First-principles data

Compound & Symmetry & Case & Method & Remark & E$_{f}$ [eV] \\
\hline
LiAlS2 & P3m1 & neutral S-on-Li antisite, 36-atom cell, from the pure elements & PBEsol & doubtful & 4.41 \\
C15 ZrMn$_{2}$ & Fd$\bar{3}$m & neutral $\mathrm{Vac_{Mn}}$ center, supercell size: 24 atoms, chemical potential limit: Zr-rich & SevenNet-l3i5 (machine-learned potential) & - & 1.65 \\
Ni$_{20}$B$_{6}$Sn$_{3}$ & Fm$\bar{3}$m & neutral $\mathrm{Vac_{Ni}}$ center (3-fold site), relative to the pure elements, supercell of 29 atoms & WC & doubtful: it includes the strain energy of another functional's geometry & 1.61 \\
Cd$_{2}$SeTe & P3m1 & neutral $\mathrm{Vac_{Se}}$ center, relative to the pure elements, supercell of 36 atoms & r²SCAN & doubtful: it includes the strain energy of another functional's geometry & 3.05 \\
WCr$_{3}$O$_{8}$ (tungsten chromium oxide) & Cmmm & neutral $\mathrm{Li_{i}}$ center, relative to the pure elements, supercell of 24 atoms & PBEsol & - & -1.52 \\
YNi$_{2}$Si$_{2}$ (yttrium nickel silicide) & I4/mmm & neutral $\mathrm{Vac_{Y}}$ center, relative to the pure elements, supercell of 25 atoms & RPBE & doubtful: it includes the strain energy of another functional's geometry & 4.57 \\
SiGe$_{5}$ & I$\bar{4}$m2 & neutral $\mathrm{Vac_{Ge}}$ center (site 3 of 3), supercell size: 30 atoms, chemical potential limit: Ge-rich & PET-OMat-S (machine-learned potential) & - & 2.89 \\
Ni-Cu-Al compound NiCuAl & P3m1 & neutral $\mathrm{Ni_{Al}}$ center, relative to the pure elements, supercell of 27 atoms & MACE-MPA-0 (machine-learned potential) & - & -0.20 \\